| Formula | Space group | System | Method | Lattice constant a [angstrom] | b [angstrom] | Lattice constant c [angstrom] | D_calc [g/cm3] | Mean distance to the closest neighbouring atom [angstrom] | Minimum distance from Ge to its nearest neighbors [angstrom] |
|---|---|---|---|---|---|---|---|---|---|
| Pd2Ni2GeSi3 | Pm | -0.75% biaxial strain in the (001) plane | DFT-PBEsol | 5.368 | 3.381 | 5.939 | 7.505 | 2.342 | 2.327 |